{"formula": "zinc oxide (ZnO)", "case": "S_O–v_O center, charge +1, spin 1/2, about Cs symmetry, nucleus: Zn with 3 O at 1.91 to 1.94 Å, 3.51 Å from the atom with the most spin", "xc": "r²SCAN on HSE06 geometries", "remark": "this charge is never the stable one", "zinc-67 nuclear quadrupole coupling constant (NQCC) [MHz]": 52.3, "N↑ − N↓ in the atom's Voronoi cell [electrons]": 0.065}